Calculated properties

MgY2F8 [C2/m], (001) surface, 12.9 Å film
functional: r2SCAN+D3(BJ)+SOC
valence band maximum below the vacuum level: 8.3 eV

Mg2CaS3 (11-20) surface [P-3m1], 9.4 Å film
functional: DFT-LDA
valence band maximum below the vacuum level: 4.9 eV

LuNaSe2 (11-20) surface [R-3m], 10.0 Å film
functional: DFT-LDA
valence band maximum below the vacuum level: 4.9 eV

Mg2Si (100) surface [P4/nmm], 4.1 Å film
functional: sX-LDA
valence band maximum below the vacuum level: 3.4 eV

CsRbBr2F2 [I4mm], (100) surface, 6.2 Å film
functional: HSEsol+SOC
valence band maximum below the vacuum level: 5.3 eV

Hf4TiSSe9 [Cm], sheet, 1 layer
functional: DFT-LDA
valence band maximum below the vacuum level: 5.7 eV

CaPS3 [C2/m], sheet, 1 layer
functional: MS-B86bl
valence band maximum below the vacuum level: 6.9 eV

RhTeCl [C2/m], 2D sheet, 3 layers
functional: r2SCAN+D3(BJ)
valence band maximum below the vacuum level: 5.5 eV

Sc2Te3 (11-20) surface [R-3], 10.6 Å film
functional: HISS
valence band maximum below the vacuum level: 6.3 eV

MgSrH4 (010) surface [Cmc2_1], 19.9 Å film
functional: PBEsol+D3(BJ)
valence band maximum below the vacuum level: 4.7 eV

TlBa2PCl2 (11-20) surface [P-6m2], 4.4 Å film
functional: PBE0@PBE
valence band maximum below the vacuum level: 3.7 eV

BiMgBaH (11-20) surface [P3m1], 12.0 Å film
functional: DFT-LDA
valence band maximum below the vacuum level: 4.4 eV

Mo2STe3 [C2/m], 2D sheet, 2 layers
functional: HSE06 hybrid DFT
valence band maximum below the vacuum level: 4.7 eV

Ca3N2 (11-20) surface [P-3m1], 11.5 Å film
functional: r2SCAN meta-GGA
valence band maximum below the vacuum level: 2.9 eV

SnInBr3 (10-11) surface [R-3], 12.8 Å film
functional: HSE06 hybrid DFT
valence band maximum below the vacuum level: 5.6 eV

ZrLu2O5, (001) thin film, about 11 Å thick (on the ordered crystal's own axes)
functional: DFT (PBEsol)
valence band maximum below the vacuum level: 4.6 eV